Computed values

| Crystal | Symmetry | Case | Method | Remark | Formation enthalpy [eV per atom] | experiment |
|---|---|---|---|---|---|---|
| ScCdInC2 | P-4m2 | - | DFT-r2SCAN | doubtful: it includes the strain energy of another functional's geometry | 0.62 | - |
| ordered CoGe0.5Si0.5 | P21/m, monoclinic | - | DFT-PBE | - | -0.36 | - |
| Ta3Nb3As2P4 | Pmm2 | 2 + 2 superlattice | DFT-PBEsol | doubtful: it includes the strain energy of another functional's geometry | -0.93 | - |
| Cd2SSeTeZn | Pmn21, orthorhombic | 2 + 2 superlattice | SevenNet-0 (machine-learned potential) | - | -0.58 | - |
| Cd2STe | P3m1 | - | DFT-PBE | doubtful: it includes the strain energy of another functional's geometry | -0.49 | - |
| La2BiO2 | I4/mmm | - | DFT-r2SCAN | - | -2.98 | - |
| S2SeSn2Te | P3m1, trigonal | 1 + 1 superlattice | DFT (LDA) | doubtful: it includes the strain energy of another functional's geometry | -0.30 | - |
| InSScTe2 | - | 2D slab | MACE-MPA-0 (machine-learned potential) | doubtful: it includes the strain energy of another functional's geometry | -0.89 | - |
| O6PbRuSnZr | R3m, rhombohedral | 1 + 1 superlattice | DFT (LDA) | doubtful: it includes the strain energy of another functional's geometry | -2.07 | - |
| alpha-NiS | P63/mmc | - | PET-OMat-S (machine-learned potential) | - | -0.28 | formation enthalpy -92.8 kJ/mol (NiAs type, 298 K) |
| Ta2HfNbV2C4 | Pc | 2 + 2 superlattice | AM05 | doubtful: it includes the strain energy of another functional's geometry | -0.59 | - |
| S4SnZr | Cmmm, orthorhombic | - | SCAN | doubtful: it includes the strain energy of another functional's geometry | -1.00 | - |
| TiNbRu2Al4 | P-4m2 | - | revPBE | - | -0.44 | - |
| Ca2CsRbTe6Y2 | C2/m, monoclinic | 2 + 2 superlattice | MACE-MPA-0 (machine-learned potential) | - | -1.35 | - |
| NiPd | P4/nmm | 4 + 4 superlattice | DFT-PBE | - | 0.03 | - |
| CsKP2Sn2 | P3m1, trigonal | 2 + 2 superlattice | PET-OMAD-S (machine-learned potential) | - | -0.36 | - |
| Ag2BiLi4Sb | P-4m2, tetragonal | 1 + 1 superlattice | PET-OMat-S (machine-learned potential) | - | -0.40 | - |
| O3ScY | P63/mmc, hexagonal | - | DFT-PBEsol | doubtful: it includes the strain energy of another functional's geometry | -3.71 | - |
| BrClPd | Cc, monoclinic | 1 + 1 superlattice | DFT (LDA) | - | -0.60 | - |
| CdHgSSe | R3m, rhombohedral | - | PET-OMat-S (machine-learned potential) | - | -0.38 | - |
| In2AlBN4 | P3m1 | 1 + 1 superlattice | DFT-PBE | - | -0.10 | - |
| ordered Mo0.5W0.5O3 | P4mm, tetragonal | 1 + 1 superlattice | DFT-PBEsol | - | -2.10 | - |
| HfS2 | - | sheet | DFT (LDA) | - | -1.67 | - |
| Ag2MgSc | Fm-3m, cubic | - | PET-OMAD-S (machine-learned potential) | - | -0.29 | - |